DFT results

hydroxylated (0001) surface of α-Al2O3 with a bridging OH density of 15.3 nm⁻², surface Al atom (bonded to 5 O; 1.3 Å below the adsorbate-free surface's top heavy atom) beside the adsorbed product of the step OH* + MeSO3H → O3SMe* + H2O, adsorbed at an areal density of 0.73/nm²; r²SCAN ΔSCF on r²SCAN+rVV10 geometries (remark: its lab check passed, but had no case like this; its calibration, in a metal, may not carry over; the product may have lower forms); core-level Al 2p3/2 binding energy (from the vacuum level of the adsorbate-free surface, calibrated to one measured line): 78.05 eV